Calculated properties

thortveitite-type In2Ge2O7 (C2/m) by HISS => theoretical direct band gap 5.201 eV; vs lab value: band gap = 4.43 eV
K2CuIrH6 (P-3m1) by vdW-DF-cx (remark: without LO-TO splitting) => highest phonon wavenumber at q = 0 (without LO–TO splitting) 1935 cm⁻¹
ordered CdS0.25Se0.5Te0.25 (C2/m) by r2SCAN meta-GGA => theoretical band gap E_g 0.00 eV
Hf4S5Te3 (Pm) by r²SCAN+D3(BJ) => minimum first-shell distance around Te 2.872 angstrom, first-shell Te bond distance (max.) 2.893 angstrom
BaCuAl3 (I4mm) by GGA-PBEsol => ab-plane ρ × λ 11.34 10⁻¹⁶ Ω m², product of resistivity and electron mean free path along the c direction 19.40 10⁻¹⁶ Ω m², ν (Hill average) 0.254, longitudinal acoustic velocity (polycrystalline average) 5.021 km s⁻¹, polycrystalline transverse sound velocity 2.884 km s⁻¹, Debye temperature Θ_D from the average sound velocity 344.1 K
ordered Zn0.25Hg0.75Se (R3m) by B3LYP => theoretical band gap E_g 0.38 eV
Au2CrO2 (P-3m1), under biaxial strain of +1% in the (0001) plane, other dimensions fixed by AM05 => spin polarisation near the Fermi level 87.36 %, maximum atom-resolved spin moment 2.208 μB
K2ZrTeO6 (Fm-3m) by RS-DDH => theoretical band gap E_g 4.90 eV
CoPt7Ge2 (Cm) by SevenNet-0 (machine-learned potential) => volume per atom 16.2 Å³ per atom
RbK2LaBr6 (R3), (0001) biaxial strain, ε = +0.5% by r2SCAN meta-GGA => strain-induced change in total energy 0.120 meV per atom, mean biaxial stress (tension positive) 0.093 GPa
ordered MgTe0.25Se0.75 (Pm-3m) by r2SCAN meta-GGA => maximum phonon frequency at Γ (simulation cell) 271.6 cm⁻¹, energy relative to the composition-weighted average of MgSe and MgTe in their Fm-3m forms 46.27 meV per atom
Ag2CuSbSe4 (I-4) by GGA-PBEsol => C44 20.44 GPa, ν (Hill average) 0.386, longitudinal acoustic velocity (polycrystalline average) 3.629 km s⁻¹, polycrystalline transverse sound velocity 1.565 km s⁻¹, Debye temperature Θ_D from the average sound velocity 180.0 K